* thermal ALD of W on W(110) from W(C6H6)2, then H2, doses: 10 Pa for 2 s then 100 Pa for 10 s, with 5 s purges: a mean-field microkinetic model on RPBE//rev-vdW-DF2 (worse than guessing on published processes) (remark: this model missed its lab check; the model has no sink for the precursor's carbon, so any that stays limits growth; no growth of W; that may be false, as this functional puts deposition too far uphill) net W growth per cycle (100 °C) 0.00 atoms/nm², net W growth per cycle (200 °C) 0.00 atoms/nm², net W growth per cycle (300 °C) 0.00 atoms/nm², net W growth per cycle (400 °C) 0.0057 atoms/nm²